Simulation summary

Q: What does PBEsol give for titanite-type CaGe2O5 (C2/c) (+2.4% biaxial strain in the (100) plane, other dimensions held)?
A: The electron effective mass is 0.32 mₑ.